Simulation summary

wurtzite beryllium telluride | r²SCAN, without spin-orbit coupling, at 300 K | electron DOS mass: 1.41 m0 | hole DOS mass: 0.96 m0